Calculated properties

Crystal	Space group	System	Functional	Remark	Result	observed
Li1 Os1 Sn1 V1	F-43m, #216	-	hybrid DFT (HSE06)	-	computed smallest direct gap 1.377 eV; hole mass (harmonic mean over directions) 0.507 m_e	-
Cd1 Mg1 O2	R-3m, #166	-1% (0001) biaxial strain	DFT-PBEsol	-	computed smallest direct gap 1.827 eV	-
cadmoselite (CdSe)	-	+2% [1-100] uniaxial strain, lateral dimensions fixed	rSCAN	-	computed smallest direct gap 0.971 eV	unstrained CdSe (P63mc): band gap = 1.8 eV (295 K)
Li4SrSb2	R-3m	+1.5% shear strain between [1-100] and [0001]	DFT-PBEsol	-	computed smallest direct gap 1.459 eV	-
Cd1 Ga4 P4 Se1	R3m, #160	-	BEEF-vdW	-	computed smallest direct gap 0.962 eV	-
PdTeO3	P21/m	-0.5% biaxial strain in the (001) plane	hybrid DFT (HSE06)	-	computed smallest direct gap 2.409 eV	-
Ba2 O6 Pb1 Pt2 Sr1	Cm, #8	+1.6% (010) biaxial strain	B3PW91	-	computed smallest direct gap 2.525 eV	-
As2 Ga1 In4 P3	R3m, #160	-	N12-SX	-	computed smallest direct gap 0.835 eV	-
Ag1 F6 K1 Pt1	P312, #149	-	DFT (LDA)	doubtful: it relaxed to a cell whose proportions differ from the given one's by over 8%	computed smallest direct gap 1.985 eV	-
InSbGeS4	R3m	-	hybrid DFT (HSE06)	-	computed smallest direct gap 1.227 eV	-
Al4As3Sb	P3m1	-	PBEsol+D3(BJ)	-	computed smallest direct gap 0.598 eV	-
Mg1 Se2 Sn1	R-3m, #166	at 2 GPa	DFT (r2SCAN)	-	computed smallest direct gap 0.485 eV	-